First-principles data

r²SCAN predicts that CdSr2O3 (I4/mmm) has a lowest optical phonon at the zone centre (negative if imaginary) of 52.25 cm⁻¹.
PBEsol0 predicts that Ga3InN4 (R3m) ([1-100], [11-20] shear strain component = +2.25%) has a lowest optical phonon at the zone centre (negative if imaginary) of 78.50 cm⁻¹.